formula, symmetry, case, method, remark, result
ordered Sn0.375Ge0.625, "Pmm2, orthorhombic", -, r²SCAN, -, lattice constant a 4.234 Å; lattice constant b 8.520 Å; lattice constant c 6.047 Å
Mg3CdZn3O7, "R3m, rhombohedral", -, DSH, -, computed widest gap near the Fermi level 3.415 eV; computed gap between filled and empty levels 3.415 eV
YSc5P6, C2/m, "(010) surface, 11.3 Å film", r²SCAN, -, mean distance to the nearest neighbour 2.612 Å; distance between the film's outermost nuclei 9.761 Å; shortest distance between two atoms 2.547 Å
Ta2FeB2, "P4/mbm, tetragonal", "P_B center, substitution level 1/12", HSE12, doubtful, net spin moment of the cell 14.17 μB
(0 0 1) AuCu2 surface, "I41/amd, tetragonal", film 17.2 angstroms in thickness, r²SCAN, -, work function 4.82 eV
(10-10) Sc3As2S surface, "P-3m1, trigonal", film 9.8 angstroms in thickness, r²SCAN, -, density of states within about 0.2 eV of the Fermi level 0.707 states/eV per atom
(11-20) BaLaTe2 surface, "R-3m, rhombohedral", film 9.3 angstroms in thickness, r²SCAN, -, surface energy 0.65 J/m2
In5Ga3NAs7, "R3, rhombohedral", -, HSE06, -, computed band gap 0.00 eV
Sc3RuPt2, -, "(10-10) film, ~12 Å thick ({211} of the parent cubic lattice), outermost Pt replaced by Pd", r²SCAN, -, work function 3.37 eV
SrBi2O4, "C2/m, monoclinic", -, HISS+SOC, -, computed widest gap near the Fermi level 4.063 eV; computed gap between filled and empty levels 4.063 eV
Sc2InSe, "R-3m, rhombohedral", "Ge_In center, substitution level 1/7", r2SCAN+SOC, -, density of states within about 0.4 eV of the Fermi level 0.434 states/eV per atom
BaMg4Ge2Si, P4/mmm, "neutral Ge interstitial, 32-atom cell, from the pure elements", LDA, doubtful: it includes the strain energy of another functional's geometry, formation energy 0.72 eV